We ran r2SCAN+rVV10 on a cubic CdS (110)/AlGaAs2 (100) [zincblende (110)] junction and found that its W_sep is 1.71 J/m^2, its minimum atom–atom separation across the interface is 2.30 Å and its potential energy step across the interfacial dipole layer is -0.09 eV.
When the CsO (011)/RuSi (110) heterojunction is calculated with r2SCAN+rVV10 with HSE06 band edges, the valence-band offset (CsO minus RuSi) is -0.48 eV and the conduction-band offset (CsO minus RuSi) is 2.05 eV.
When a ZrIr3 (100)/PbS (100) junction is calculated with r2SCAN+rVV10 (remark: this method failed a lab check: work of separation), the W_sep is 2.11 J/m^2.
When the YTaO4 (010) (M′-fergusonite type)/Pd (001) interface is calculated with r2SCAN+rVV10 with HSE06 band edges, the φBn is 1.69 eV.
We ran a dielectric-dependent hybrid + SOC on the PbSnO3–BaTiO3 heterointerface, strained to PbSnO3 (001) (remark: this method failed a lab check: barrier for electrons) and found that its conduction-band offset (BaTiO3 minus PbSnO3) is -0.205 eV.
We ran DFT (r2SCAN) on a crystalline VAlN2 electrode on Al2O3, with 2 O/nm² at the interface (remark: a learned potential made the glass; this method failed its lab check) and found that its effective work function is 4.706 eV.
When a hexagonal BN (0001)/NaAlF4 (010) junction is calculated with r2SCAN+rVV10, the W_sep is 0.29 J/m^2, the closest atomic contact across the interface is 2.86 Å and the dipole potential step across the interface is 0.14 eV.
When the Al-terminated Ti2AlC (0001) (211 MAX type)/Ru (0001) interface is calculated with r2SCAN+rVV10 (remark: this method failed its lab check), the W_sep is 4.60 J/m^2, the adhesion energy Wad (capped at twice the metal's surface energy) is 4.60 J/m^2 and the equilibrium wetting angle θeq is 65 degrees.
We ran DFT (r2SCAN) on Ni2In3 on Si (110) and found that its γ_int is 0.82 J/m^2.
When TiSi on ZnO (0001) is calculated with r2SCAN with HSE06 band edges (remark: this method failed its lab check), the φBn is -0.88 eV and the φBp is 3.38 eV.
We ran DFT (r2SCAN) on Pt2Si on ZnO(0001) and found that its γ_int is 0.00 J/m^2.
When Ni2P on GaSb(001) is calculated with r2SCAN with HSE06 band edges (remark: this method failed its lab check), the φBn is 0.46 eV and the φBp is 0.08 eV.